Computed values

| Formula | Space group | System | Method | Work function [eV] |
|---|---|---|---|---|
| ScZr₂Au₆(100) surface | C2/m | 4.3 Å film | hybrid DFT (HSE06) | 3.53 |
| MgZrPtPd(110) surface | F-43m | 9.2 Å film | DFT (r2SCAN) | 3.99 |
| Hf₅C₄N(100) surface | C2/m | 9.4 Å film | HISS | 4.20 |
| TaNi₃ | - | (0001)-oriented film, about 13 Å thick, with Co for the outermost Ni | BEEF-vdW | 5.26 |
| CaMgSb₂(100) surface | Pmmn | 10.9 Å film | DFT (PBEsol) | 4.05 |
| SrAuP | I41md | (100) surface, 10.7 Å film | SG4 | 3.16 |
| Au8InSn2 | C2/m | (001) surface, 6.4 Å film | DFT (r2SCAN) | 4.49 |
| Ti5Co3Al2 | P4/mmm | (110) surface, 4.0 Å film | BEEF-vdW | 4.18 |